{"formula": "initially clean Al(111) with 4.8 O atoms added per nm²", "case": "recoil ejection of Al from the surface, outward kick perpendicular to the surface on the Al atom (8 Al-Al plus 2 Al-O surface bonds, 0.70 Å below the top atom), 0.83 nm² supercell at 0 K", "xc": "r²SCAN", "mean d_Al-Al to the surface prior to the kick [Å]": 2.87, "pre-kick mean Al-O bond length to the surface [Å]": 1.83, "net atomic charge from Bader analysis of the Al atom about to be kicked [e]": 1.34, "mean partial charge from Bader analysis on the aluminum attached to it before momentum transfer [e]": 0.36, "mean partial charge from Bader analysis on the oxygen attached to it before momentum transfer [e]": -1.75}